DFT results

GGA-PBEsol run on PdPbF6 (R-3m) finished: average electron effective mass = 0.64 m_e
GGA-PBEsol run on rhombohedral Hf₂Zr₂C₃O (R-3m) finished: volume = 12 Å^3/atom
MACE-MPA-0 (machine-learned potential) run on monoclinic Ba₂TlNbO₆ (C2/m) finished: lowest ω_opt(Γ) (< 0 if imaginary) = 40.42 cm^-1
r2SCAN meta-GGA run on tetragonal Sr₂PbTiO₆ (P4mm) (remark: doubtful: it includes the strain energy of another functional's geometry) finished: formation energy from the elements = -2.6 eV per atom
TASK run on rhombohedral Sc₂Se₃ (R-3) finished: theoretical minimum direct band gap = 2.034 eV [lab value: Sc2Se3 (Fddd): band gap = 2.13 eV]
HSE06 hybrid DFT run on trigonal Sr₃NiSb₂O₉ (P-3m1) finished: maximum atom-resolved spin moment = 1.740 Bohr magnetons
r2SCAN meta-GGA run on omega-phase Ti, +1% uniaxial deformation along [0001] (remark: doubtful: the average over energy may be far from the value at the Fermi level itself, and can even change the other way) finished: density of states within about 0.2 eV of the Fermi energy = 0.851 states/eV per atom
TASK run on rhombohedral Pb₃Si₄C₂Ge₅ (R3m) finished: density of states within about 0.4 eV of the Fermi energy = 0.155 states/eV per atom